compound & case & method & remark & barrier for the wall to step through the defect (easier direction) [eV] & barrier for the wall to step through the defect (harder direction) [eV] & highest overall climb for the wall to pass the defect (easier direction) [eV] & highest overall climb for the wall to pass the defect (harder direction) [eV] & barrier for the same area of wall without the defect [eV] \\
\hline
vacancy on the O sublattice at the 180° ferroelectric domain wall on (010) in polar orthorhombic (Pca2₁) HfO$_2$ & with the tetragonal pattern kept and the polar layers in register, at -1% biaxial strain across the polar axis, charge 0, defect at (0.25, 0.25, 0.25) of the non-polar parent's cell, 4-fold O site, one defect per 53 Å² of wall, wall moving with oxygen staying in its cation tetrahedron & r2SCAN on r2SCAN+rVV10 geometries & not checked against measurements & 0.186 & 0.286 & 0.302 & 0.302 & 0.235 \\